G₀W₀@r2SCAN + r2SCAN relaxation energies run on InAlP2 [P-4m2], Ta dopant on an In site (remark: spin-orbit coupling matters here, and is left out; less sure for a partly filled d or f shell; not converged with the cell's size; not checked against measurements) finished: (2+/+) double donor level above the valence band = 0.68 eV
DFT-r2SCAN run on monoclinic hafnium oxide, pair made of a Ta dopant on a Hf site and a Mg dopant on a Hf site, most stable configuration of each charge state (remark: not checked against measurements) finished: (−/2−) double acceptor level above the valence band = 4.32 eV, pressure coefficient of ε(-1/-2) − EV = 25 meV/GPa, d[EC − ε(-1/-2)]/dP = -19 meV/GPa
DFT-r2SCAN run on IGZO [P2/m], pair made of a N dopant on an O site and a Li dopant on a Zn site, ordered cation arrangement, at the O site with 2 Ga and 2 Zn nearest neighbours, mean distance 2.03 Å, net magnetization 0 μB in charge state 0 and 1 μB in charge state -1, metastable structure in charge state 0 (remark: one charge is never the lowest (negative U); a lower electronic state was found; one charge would lose its carrier to a band; this method missed its lab check) finished: (0/−) acceptor level above the valence band = -0.27 eV, (0/−) acceptor level below the conduction band = 2.06 eV
G₀W₀@r2SCAN + r2SCAN relaxation energies run on silicon carbodiimide nitride [Aea2], Mo dopant on a C site (remark: less sure for a partly filled d or f shell; the host's gap may be too narrow; not converged with the cell's size; not checked against measurements) finished: (2+/+) double donor level above the valence band = 2.01 eV, (−/2−) double acceptor level above the valence band = 4.77 eV
DFT-r2SCAN run on 4H-silicon carbide [P63mc], pair made of a Mg dopant on a Si site and a B dopant on a C site, C(h) and Si(h) sites, total moment 0 μB at q = +3 and 1 μB at q = +2, metastable geometry at q = +2 (remark: it has rearranged away from the named sites; the same atoms are lower as another defect; one charge is never the lowest (negative U); one charge would lose its carrier to a band; this method missed its lab check) finished: (3+/2+) triple donor level above the valence band = -0.26 eV, (3+/2+) triple donor level below the conduction band = 2.87 eV
rev-vdW-DF2 run on Nb on Mo's site beside F on S's site in free-standing monolayer 2H-MoS2 (remark: such values missed their lab check) finished: (0/−) acceptor level above the valence band = 1.85 eV, (0/−) acceptor level below the conduction band = -0.12 eV, defect level ε(0/-1) with respect to the vacuum level = -4.31 eV
DFT-HSE06 run on cubic diamond (carbon), Pd on a lattice site, net magnetization 2 μB (q = 0), 3 μB (q = -1) (remark: the spin is unsure) finished: (0/−) acceptor level above the valence band = 3.46 eV, (0/−) acceptor level below the conduction band = 1.84 eV
r2SCAN+rVV10 on r2SCAN geometries run on Nb-atom interstitial in amorphous SiCN:H film material with hydrogen concentration of 39 at.%, energetically preferred site of each cell, arithmetic mean over cells (remark: not checked against measurements; the glass is a bond-switching model; inside a band) finished: (3+/2+) triple donor level above the valence band = -0.59 eV